Calculated properties

Q: What does r2SCAN+rVV10 give for monoclinic Pb8Tb18MnI18 (Cm)?
A: The formation energy per atom is -1.18 eV atom⁻¹.

Task: estimate the DFT-LDA result for cubic Ti6Pd16Al7 (Fm-3m).
Answer: formation energy per atom -0.73 eV atom⁻¹

Q: What does r2SCAN meta-GGA give for rhombohedral Fe32Ga4Al7Si21 (R3m)?
A: The formation energy per atom is -0.22 eV atom⁻¹.

Task: estimate the r2SCANh result for cubic TaIrSi (F-43m).
Answer: formation energy per atom -0.93 eV atom⁻¹

Task: estimate the r2SCAN meta-GGA result for tetragonal B2AsP (P-4m2).
Answer: formation energy per atom -0.28 eV atom⁻¹

Task: estimate the r2SCAN meta-GGA result for Rh3Pt4As4P10 (P21/c).
Answer: formation energy per atom -0.67 eV atom⁻¹

Task: estimate the r2SCAN+rVV10 result for Tl8Al4Si2Te3S11 (P1).
Answer: formation energy per atom -0.77 eV atom⁻¹

Q: What does r2SCAN+rVV10 give for Sc9Bi5O5 (P4/n)?
A: The formation energy per atom is -2.16 eV atom⁻¹.

Q: What does r2SCAN meta-GGA give for tetragonal W5Si3?
A: The formation energy per atom is -0.16 eV atom⁻¹.
Measurements on it find a formation enthalpy of -194.6 kJ/mol (298 K).

Task: estimate the r2SCAN meta-GGA result for BaLa2Al2TiO9 (P3c1).
Answer: formation energy per atom -3.51 eV atom⁻¹

Q: What does r2SCAN+U give for CoAuO2 (P63/mmc)?
A: The formation energy per atom is -0.86 eV atom⁻¹.

Task: estimate the r2SCAN+rVV10 result for stannite Cu2CdSiTe4.
Answer: formation energy per atom -0.20 eV atom⁻¹

Task: estimate the r2SCAN+rVV10 result for LiMgGeO2(BO3) (Pbam).
Answer: formation energy per atom -2.49 eV atom⁻¹

Task: estimate the r2SCAN meta-GGA result for cubic Cu3AsTe4 (P-43m).
Answer: formation energy per atom -0.06 eV atom⁻¹

Q: What does r2SCAN+rVV10 give for monoclinic AgMgGaSe3 (Cm)?
A: The formation energy per atom is -0.80 eV atom⁻¹.

Task: estimate the r2SCAN+rVV10 result for trigonal KY2PaO6 (P-3m1).
Answer: formation energy per atom -3.60 eV atom⁻¹

Q: What does r2SCAN meta-GGA give for tetragonal Mg2NiF6 (P42/mnm)?
A: The formation energy per atom is -3.31 eV atom⁻¹.

Task: estimate the r2SCAN+rVV10 result for cubic NaZn3GaSe5 (P213).
Answer: formation energy per atom -0.86 eV atom⁻¹

Task: estimate the r2SCAN+rVV10 result for triclinic KSbF5 (P1).
Answer: formation energy per atom -2.75 eV atom⁻¹

Task: estimate the HSE06 hybrid DFT result for monoclinic Nb2Mo3O14 (C2).
Answer: formation energy per atom -2.13 eV atom⁻¹

Task: estimate the r2SCAN meta-GGA result for monoclinic Rb2MnGaN4 (P2/c).
Answer: formation energy per atom -0.04 eV atom⁻¹

Task: estimate the DFT (PBEsol) result for trigonal Cs3Sc8Th3Se16 (P3m1).
Answer: formation energy per atom -1.66 eV atom⁻¹

Task: estimate the r2SCAN meta-GGA result for tetragonal CaPd2As2 (I4/mmm).
Answer: formation energy per atom -0.80 eV atom⁻¹

Q: What does r2SCAN+rVV10 give for anti-Ruddlesden-Popper Sr4Sb2O (I4/mmm)?
A: The formation energy per atom is -1.84 eV atom⁻¹.